chalcopyrite magnesium silicon phosphide, W$_{Si}$, 1 in 10 by DFT (LDA) (remark: doubtful: it includes the strain energy of another functional's geometry) => energy of substitution 2.39 eV
As2Se3 [C2/m], Rh substituting for As (6-fold site), 1 in 12 by SCAN+rVV10 (remark: doubtful: it includes the strain energy of another functional's geometry) => energy of substitution -1.01 eV
Y5Zr3N8 [R-3m], Bi substituting for Zr, 1 in 6 by PET-OMat-S (machine-learned potential) => energy of substitution 5.98 eV
Ta$_3$B$_4$ [#71], Cu$_{Ta}$ (7-fold site), 1 in 15 by MACE-MPA-0 (machine-learned potential) => energy of substitution 2.65 eV
Pb5SnTe6 [P-3m1], Bi substituting for Pb (site 1 of 3), 1 in 15 by AM05 (remark: doubtful: it includes the strain energy of another functional's geometry) => energy of substitution 0.81 eV
PtCu$_3$ [#221], Ca$_{Cu}$, 1 in 24 by rev-vdW-DF2 (remark: doubtful: it includes the strain energy of another functional's geometry) => energy of substitution -0.34 eV
Pt$_3$Al [#221], Be$_{Al}$, 1 in 8 by DFT (r2SCAN) => energy of substitution 1.85 eV
Au$_9$CuIn$_2$ [#123], Hg$_{Au}$ (site 3 of 4), 1 in 18 by hybrid DFT (HSE06) => energy of substitution 0.49 eV
Pt5InBi [P4/mmm], Sb substituting for Bi, 1 in 4 by r2SCAN+SOC => energy of substitution -1.05 eV
Th$_2$Fe$_{17}$H$_3$ [#166], Ta$_{Th}$, 1 in 4 by MS-PBEl (remark: doubtful: it includes the strain energy of another functional's geometry) => energy of substitution 3.33 eV
MgSc2SnO6 [R3], Cu substituting for Mg, 1 in 4 by PET-OMat-S (machine-learned potential) => energy of substitution 5.12 eV
c-Zr3N4 [I-43d], Br substituting for N, 1 in 16 by DFT (LDA) (remark: doubtful: it includes the strain energy of another functional's geometry) => energy of substitution 6.30 eV
ordered TaPtSe$_{2.5}$Te$_{1.5}$ [#156], Br$_{Se}$ (site 5 of 5), 1 in 20 by DFT (LDA) (remark: doubtful: it includes the strain energy of another functional's geometry) => energy of substitution -0.12 eV
ordered MgZr$_{0.5}$Ti$_{0.5}$N$_2$ [#10], Sc$_{Zr}$, 1 in 4 by r2SCAN+SOC (remark: doubtful: it includes the strain energy of another functional's geometry) => energy of substitution 1.08 eV
K$_2$CuP [#63], Ni$_{Cu}$, 1 in 8 by DFT (r2SCAN) => energy of substitution 0.49 eV
TiSnTe$_4$ [#82], Sb$_{Sn}$, 1 in 5 by MS2 (remark: doubtful: it includes the strain energy of another functional's geometry) => energy of substitution 0.73 eV
Ca$_3$Au$_2$Zn$_2$Sb$_4$ [#164], Mg$_{Ca}$ (12-fold site), 1 in 9 by PET-OMat-S (machine-learned potential) => energy of substitution 1.99 eV
Pd$_3$AuSn$_2$Sb$_6$ [#148], Ag$_{Pd}$, 1 in 6 by DFT (r2SCAN) => energy of substitution 1.44 eV
ZnSiN2 [I-42d], Li substituting for Zn, 1 in 8 by r2SCAN+D3(BJ)-ATM (remark: doubtful: it includes the strain energy of another functional's geometry) => energy of substitution 1.06 eV
Hf$_3$Ni$_4$Si$_4$ [#71], Zr$_{Hf}$ (6-fold site), 1 in 9 by hybrid DFT (HSE06) => energy of substitution -0.36 eV
Y$_2$Co$_{12}$P$_7$ [#174], Se$_{P}$ (site 1 of 3), 1 in 14 by PET-OMat-S (machine-learned potential) => energy of substitution 1.43 eV
ordered Sb$_2$Se$_{0.5}$Te$_{2.5}$ [#160], P$_{Se}$, 1 in 4 by rev-vdW-DF2 => energy of substitution 1.00 eV
Pb6STe5 [P-3m1], Bi substituting for Pb (site 2 of 3), 1 in 24 by DFT (r2SCAN) (remark: doubtful) => energy of substitution 1.18 eV
CaMn$_3$V$_4$O$_{12}$ [#204], Se$_{O}$, 1 in 24 by DFT (r2SCAN) => energy of substitution 5.66 eV